Al3NbO4(PO4)2 (P2/c) by r2SCAN meta-GGA => energy barrier for hopping of the self-trapped electron 0.44 eV